{"compound": "PdBe", "space_group": "Pm-3m", "system": "same cell size and shape as BeNi", "method": "PW91", "density of states within about 0.2 eV of the Fermi level [states/eV per atom]": 0.272, "mean Fermi velocity [10⁵ m/s]": 6.705}
{"compound": "PbSi2CGe2", "space_group": "Imm2", "method": "GGA-PBEsol", "density of states within about 0.2 eV of the Fermi level [states/eV per atom]": 0.035}
{"compound": "SrFePb2S6", "space_group": "I-42m", "method": "GGA-PBEsol", "remark": "doubtful", "density of states within about 0.2 eV of the Fermi level [states/eV per atom]": 0.569, "spin polarisation near the Fermi level [%]": -71.14, "largest spin moment on one atom [μB]": 3.085}
{"compound": "ScNa3As2", "space_group": "Cmmm", "method": "GGA-PBEsol", "remark": "doubtful", "density of states within about 0.2 eV of the Fermi level [states/eV per atom]": 0.330}